DFT results

[HSEsol] Cu2MoBr6 (R-3), +2.4% biaxial strain in the (0001) plane, other dimensions held: net magnetization = 0.22 μ_B/atom